DFT results

gaseous RhCp(CO)(OH2), name: aqua(carbonyl)(cyclopentadienyl)rhodium | ωB97M-V//ωB97X-D3(BJ) | Rh 4d component of the MO hosting the attached electron after dissociation of the anion: 45 % | C 2p component of the MO hosting the attached electron after dissociation of the anion: 28 % | Rh 5s component of the MO hosting the attached electron after dissociation of the anion: 17 % | RMS radius of the excess-electron orbital in the fragmented anion: 1.9 angstrom